a regular Si atom (as a self-trapping site) near the interface of monoclinic HfO2(001) on amorphous SiO2 (0.6 Å into the amorphous SiO2 from interface 1, at a site bonded to 4 O, Fermi level at the VBM of monoclinic HfO2) was studied in HISS (remark: one site in one model; includes a wider rearrangement of the stack; not checked against measurements), where its formation energy of the -2 charge state from the as-built neutral site equals 11.92 eV.
a regular Si-Si bond near the interface of SiO2 on Si0.5Ge0.5(001) strained to Si (1.4 Å into the Si0.5Ge0.5 from interface 1, at a site bonded to 1 Ge + 1 O + 2 Si, Fermi level at the VBM of Si0.5Ge0.5) was studied in r2SCAN (remark: one site in one model; not checked against measurements), where its formation energy of the +2 charge state from the as-built neutral site equals 2.54 eV, its formation energy of the 0 charge state from the as-built neutral site equals -0.05 eV and its formation energy of the -1 charge state from the as-built neutral site equals 0.53 eV.
a regular Ga atom (as a self-trapping site) near the interface of amorphous SiO2 on amorphous InGaZnO4 (model 2) (6.1 Å into the amorphous InGaZnO4 from interface 2, at a site bonded to 4 O, Fermi level at the VBM of amorphous InGaZnO4) was studied in HSE06 (remark: one site in one model; not checked against measurements), where its formation energy of the 0 charge state from the as-built neutral site equals 0.00 eV.
Within r2SCAN, a normal Si-Si bond in the near-interface region of SiO₂ on (001)-oriented Si (model 2) (0.7 Å into the Si from interface 1, at a site bonded to 1 O + 3 Si, Fermi level at the VBM of Si) (remark: one site in one model; not checked against measurements) is found to have a formation energy of the 0 charge state from the as-built neutral site of 0.00 eV.